gas-phase reaction W(O)H₂⁻ → W(O)H⁻ + H by ωB97M-V//ωB97X-D3(BJ) (remark: not checked against measurements; a ground state's spin is unsure) => dissociation energy at 0 K 3.19 eV
amorphous In-Ga-Zn oxide (In:Ga:Zn = 3:1:2), Zn atom (bonded to 3 O; 3.22 Å from the defect) at interstitial H (charge -1; as H on metal; nearest metals Zn at 1.7 Å, Ga at 1.8 Å, In at 2.6 Å, Ga at 3.2 Å and Zn at 3.2 Å) by DFT-r2SCAN (remark: not checked against measurements; a learned potential made the glass; usually not the lowest form at this charge; without the cell's charged background, about 0.2 eV higher per unit of positive charge; with the core hole its sign may differ) => initial-state Zn 1s binding-energy shift (relative to its element's mean in the defect-free film) 0.61 eV, initial-state Zn 1s binding-energy shift (relative to the same atom without the defect) -0.11 eV
bare InN(101̄0) surface, reaction GaCl(g) → GaCl* (adsorption of a growth species), 1.61 nm² supercell by RPBE//r²SCAN+rVV10 (remark: not checked against measurements) => adsorption energy (negative if bound) -1.40 eV
gaseous MoO2ClI, name: chloroiododioxomolybdenum by binary-encounter-Bethe (BEB) theory on Hartree-Fock orbitals with an ωB97M-V threshold (remark: not checked against measurements; Hartree-Fock's electronic state may differ from DFT's) => total electron-impact ionization cross section at 12 eV 0.599 Å², total electron-impact ionization cross section at 15 eV 1.97 Å², total electron-impact ionization cross section at 20 eV 5.00 Å², total electron-impact ionization cross section at 30 eV 9.23 Å², total electron-impact ionization cross section at 50 eV 12.6 Å², total electron-impact ionization cross section at 70 eV 13.4 Å²
alpha-Al₂O₃, Irᵢ center, spin-polarized, total moment 1 μB at charge state 0 and 0 μB at charge state -1, not the lowest-energy structure but a metastable one at charge state 0 by HISS (remark: one charge is never the lowest (negative U); such barriers missed their lab check, and real ones can be far lower) => classical capture barrier from the configuration-coordinate curves (electron capture at charge 0) 1.24 eV, Marcus capture barrier (electron capture at charge 0) 0.41 eV, Marcus capture barrier (hole capture at charge -1) 2.39 eV
C at the Cu(111)/3C-SiC(111) coincidence interface with Si-terminated SiC, Γ = 1/0.72 atoms/nm², 13:9 interface supercell, twisted by 13.9°, SiC lattice strained -1.4% and -1.4% by DFT-r2SCAN (remark: this method missed its lab check; an idealized interface, with no sites tried inside the SiC; the conductor would break within itself first; includes a transfer of charge that parted faces wouldn't have) => Rice-Wang change in the work of separation per solute atom (negative if embrittling) (solute on the SiC fracture surface) -2.07 eV, change in the work of separation per area (solute on the SiC fracture surface) -0.46 J/m²
amorphous In-Ga-Zn oxide (In:Ga:Zn = 5:1:6), Zn atom (with a share of the trapped electrons; neighbours O at 1.97, 2.01 and 2.03 Å; nearest metal In at 2.56 Å; 4.76 Å from the defect) at interstitial H (charge -1; as a hydroxyl; nearest metals In at 2.2 Å, Zn at 2.4 Å, Zn at 2.5 Å, In at 2.5 Å and In at 2.9 Å) by DFT-r2SCAN (remark: a learned potential made the glass; metals trap two of the electrons, and in HSE06 such forms are almost never as stable as charge +1; includes a lasting rearrangement of the glass) => gain of s electrons in the atom's sphere (relative to the same atom without the defect) 0.08
the gas-phase silylation MoO2Br2 + Si2H6 → MoO2(SiH3)Br + SiH3Br by PBE0-D3(BJ)//ωB97X-D3(BJ) (remark: not checked against measurements; DFT didn't confirm the whole path; part of the path wasn't followed, so the barrier may be higher) => transition-state enthalpy at 298 K (relative to the separated reactants, singlet path) 115.3 kJ/mol
the gas-phase dissociative electron attachment e⁻ + SiMe3(NiPr2) → SiMe3 + NiPr2⁻ by PBE0-D3(BJ)//ωB97X-D3(BJ) (remark: not checked against measurements) => thermochemical threshold energy at 0 K 3.08 eV
an isolated pair of neutral Zr and Rh atoms, lowest electronic state found, spin-unrestricted by scalar-relativistic Hartree-Fock (remark: unlike r2SCAN's) => net number of unpaired spins (0.35 Å apart) 3, net number of unpaired spins (0.45 Å apart) 1, net number of unpaired spins (1.2 Å apart) 3
zinc-blende SiC (3C, F-43m) with 6.25% N substitution on the Si sublattice (3.0×10²¹ dopants/cm³), periodic doping, neutral charge state, lattice vectors held at pristine r2SCAN values, 3m symmetry at the dopant, SOC off by TASK on r²SCAN geometries (remark: not checked against measurements; the valence band edge is ill-defined) => shift on doping of the lowest level into which the valence band edge splits (minority spin) -1.022 eV, spectral weight of the lowest level into which the valence band edge splits (minority spin) 8 %, shift on doping of the second-lowest level into which the valence band edge splits (minority spin) 0.002 eV, spectral weight of the second-lowest level into which the valence band edge splits (minority spin) 62 %, shift on doping of the third-lowest level into which the valence band edge splits (minority spin) 0.824 eV, spectral weight of the third-lowest level into which the valence band edge splits (minority spin) 22 %
reaction RuO4* → RuO3* + O* on Al-terminated RuAl(100) precovered with 2.8 CH3CH(CH2)CH3 per nm², supercell area of 1.07 nm² by r²SCAN+rVV10//rev-vdW-DF2 (remark: the same calculation in rev-vdW-DF2 missed its lab check on clean surfaces' barriers; the barrier may be too high, as the path starts above the reactants' lowest state; no saddle, and the path may rise further) => energy of the proposed path's top relative to the gas-phase reactant -7.26 eV